1. Na_Ta in a-Ta39Al14N47, mean over sites: RPBE on r2SCAN geometries (remark: not checked against measurements; a learned potential made the glass; only 2 sites gave a value; sites were chosen for an easy hop of the host's atom) binding energy to a neighbouring Ta vacancy (positive if they attract) -0.57 eV, barrier to hop into a neighbouring Ta vacancy 0.50 eV, activation energy of the vacancy hop relative to Ta's own (barrier difference less binding) -0.48 eV
2. Y_Ta in a-Ta50C25N25, mean over sites: RPBE on r2SCAN geometries (remark: not checked against measurements; a learned potential made the glass; only 1 site gave a value; sites were chosen for an easy hop of the host's atom) binding energy to a neighbouring Ta vacancy (positive if they attract) 0.38 eV, barrier to hop into a neighbouring Ta vacancy 0.93 eV, activation energy of the vacancy hop relative to Ta's own (barrier difference less binding) -1.06 eV
3. In_Ta in a-Ru37Ta37N26, mean over sites: RPBE on r2SCAN geometries (remark: not checked against measurements; a learned potential made the glass; some hops differ from the host atom's; only 1 site gave a value; sites were chosen for an easy hop of the host's atom) binding energy to a neighbouring Ta vacancy (positive if they attract) 0.46 eV, activation energy of the vacancy hop relative to Ta's own (barrier difference less binding) -1.37 eV
4. Li on Ta's site in amorphous Ta75Si25, mean over sites: PBEsol on r2SCAN geometries (remark: not checked against measurements; a learned potential made the glass; sites were chosen for an easy hop of the host's atom) binding energy to a neighbouring Ta vacancy (positive if they attract) 0.15 eV, barrier to hop into a neighbouring Ta vacancy 0.16 eV, activation energy of the vacancy hop relative to Ta's own (barrier difference less binding) -0.43 eV
5. Cu on Ta's site in amorphous Ta50Si20N30, mean over sites: RPBE on r2SCAN geometries (remark: not checked against measurements; a learned potential made the glass; only 1 site gave a value; sites were chosen for an easy hop of the host's atom) binding energy to a neighbouring Ta vacancy (positive if they attract) -0.38 eV
6. Be_Ta in a-Ta50N32O18, mean over sites: RPBE on r2SCAN geometries (remark: not checked against measurements; a learned potential made the glass; only 1 site gave a value; sites were chosen for an easy hop of the host's atom) binding energy to a neighbouring Ta vacancy (positive if they attract) 0.70 eV, activation energy of the vacancy hop relative to Ta's own (barrier difference less binding) -1.87 eV
7. La_Ta in a-TaC, mean over sites: DFT-r2SCAN (remark: not checked against measurements; a learned potential made the glass; sites were chosen for an easy hop of the host's atom) binding energy to a neighbouring Ta vacancy (positive if they attract) 2.04 eV
8. Zr on Ta's site in amorphous Cu50Ta50, mean over sites: RPBE on r2SCAN geometries (remark: not checked against measurements; a learned potential made the glass; only 1 site gave a value; sites were chosen for an easy hop of the host's atom) binding energy to a neighbouring Ta vacancy (positive if they attract) 0.75 eV